DFT-r2SCAN predicts that one H substituting for O in amorphous In-Ga-Zn oxide (In:Ga:Zn = 1:1:4) (-1 charge state, H–Zn and H–In bond lengths 1.57 and 2.02 Å, shortest H···O distance 2.36 Å) (remark: a learned potential made the glass; this method's wavenumbers just missed their lab check) has a highest harmonic vibrational frequency of H of 1786 cm⁻¹ and a net charge on H by Bader partitioning of -0.43 e. ωB97M-V//ωB97X-D3(BJ) predicts that the gas-phase dissociative ionization e⁻ + SnCp(OH) → Sn(OH) + Cp⁺ + 2 e⁻ (remark: not checked against measurements) has a thermochemical threshold at 0 K of 10.96 eV. PBEsol at r2SCAN's lattice gives Sr on Zr's site next to interstitial H in monoclinic ZrO2 [P21/c] (charge -1, C1 symmetry, local vibrational mode: the 2nd highest of 2, a bend or wag of H across its bond to O) (remark: the structure may be metastable in r2SCAN) a harmonic wavenumber of 1070 cm⁻¹. a mean-field microkinetic model on rev-vdW-DF2 (worse than guessing on published processes) gives thermal ALD of Ir on Ir(111) using sequential pulses of CpIr(C2H4)2, O2 and CH3OH (doses: 10 Pa for 2 s then 100 Pa for 10 s then 100 Pa for 10 s, with 5 s purges) (remark: this model missed its lab check; the model has no sink for the precursor's carbon, so any that stays limits growth; self-limited growth) a net Ir deposition per ALD cycle at 300 °C of 0.57 atoms/nm². r2SCAN+rVV10 with HSE06 band edges gives an Al_Ge center in Ge4Se3S [P-1] (ordered alloy, Wyckoff 2i, site coordination 1 S + 2 Se, d_avg = 2.53 Å) (remark: a charge may not be stable; such peaks were too low in GaN; this method missed its lab check on levels) an emission maximum assuming radiative hole capture by a center of charge -1 of 0.45 eV. DFT-r2SCAN predicts that an O atom (bonded to 3 Ga; 3.18 Å from the defect) at interstitial H (charge -1; as a hydroxyl; nearest metals Ga at 2.4 Å, Ga at 2.6 Å, Zn at 2.9 Å, In at 2.9 Å and Zn at 3.0 Å) in InGaZnO4 in the amorphous phase (remark: such values missed their lab check; a learned potential made the glass; it may ionize in a larger cell; metals trap two of the electrons, and in HSE06 such forms are almost never as stable as charge +1; includes a lasting rearrangement of the glass) has an electric quadrupole coupling constant C_Q of the O-17 nucleus of 5.56 MHz and an EFG asymmetry parameter η of 0.15. ωB97M-V/SMD//B3LYP-D4 gives the aqueous oxidation of the Si-C bond of Si(OSiH3)3-CH3 (a cluster model of a low-k organosilicate) by H2SO5 (3 further explicit waters, etchant at 1 mol/L, its parts already together, multistep oxidation) (remark: this method missed its lab check; probably too high, as this functional overestimates saddles with a long O-O bond) a largest free energy barrier at 25 °C measured from the reactants or any preceding minimum of 173.3 kJ/mol and a log10 of the Eyring rate constant per bond (s⁻¹) at 25 °C and 1 M preassociated etchant of -17.6. harmonic transition-state theory on r2SCAN+rVV10//rev-vdW-DF2 predicts that AlH(CH3)I(ads) → AlHI(ads) + CH3(ads) on Al-terminated theta-CuAl2(001) (remark: the same calculation in rev-vdW-DF2 missed its lab check on barriers) has a base-10 logarithm of the forward reaction rate constant in s⁻¹ at 200 °C of 6.2, a base-10 logarithm of the forward reaction rate constant in s⁻¹ at 300 °C of 7.2, a base-10 logarithm of the forward reaction rate constant in s⁻¹ at 400 °C of 7.8, a log10 of the reverse reaction rate per site in s⁻¹ at unit coverages and 300 °C of 10.2 and a log₁₀ of the surface reaction probability per collision from the gas phase at 300 °C of 0.0. LC-ωPBE-D3(BJ)/SMD//B3LYP-D4 gives the aqueous cleavage of the Si-N bond of SiH(NH2)2-NHSiH3 (a cluster model of hydrogen-rich nitride or polysilazane) by F⁻ (explicit solvation by 3 further H2O, 1 mol dm⁻³ etchant, by an associative mechanism) (remark: this method missed its lab check; the change with temperature is unreliable; ωB97M-V's Si-N barriers are far below those from measured etch rates) a log10(k_Eyring/s⁻¹) per bond at 80 °C with 1 mol/L etchant of -0.3. harmonic transition-state theory on r2SCAN+rVV10//rev-vdW-DF2 gives the dissociation of adsorbed RuHCl(CO)3 into adsorbed RuCl(CO)3 and H on Ru(0001) (remark: the same calculation in rev-vdW-DF2 missed its lab check on barriers; a ligand is bound by another atom than usual) a base-10 logarithm of the forward reaction rate constant in s⁻¹ at 200 °C of 10.5, a base-10 logarithm of the forward reaction rate constant in s⁻¹ at 300 °C of 11.2 and a base-10 logarithm of the forward reaction rate constant in s⁻¹ at 400 °C of 11.7. scalar-relativistic CCSD(T) gives a single gas-phase pair of neutral Sn and Bi atoms (head-on impact, CM-frame energies, lowest electronic state obtained) (remark: not checked against measurements; lacks spin-orbit coupling, which matters here) a r_min(E = 1 eV) of 2.105 Å, a r_min(E = 3 eV) of 2.006 Å, a r_min(E = 10 eV) of 1.814 Å, a r_min(E = 30 eV) of 1.578 Å and a r_min(E = 100 eV) of 1.296 Å. r2SCAN-D4//ωB97X-D3(BJ) predicts that the gas-phase dissociation CF3CH=CHCF3 → CF3CHCH + CF3 (parent molecule: (E)-1,1,1,4,4,4-hexafluoro-2-butene) (remark: not checked against measurements) has a D_0 of 4.29 eV.